DFT results

Calculations on HfRuNiSi2 (space group I-4m2, no. 119) with MACE-MPA-0 (machine-learned potential) yield a heat of formation of -0.74 eV atom⁻¹.

Calculations on CuAuLi8 (space group I4_1/a, no. 88) with r²SCAN yield a heat of formation of -0.13 eV atom⁻¹.